Simulation summary

According to r2SCAN, MgNbPt6 in P4/mmm has an electric field gradient Vzz at Nb of -0.07 ×10²¹ V/m².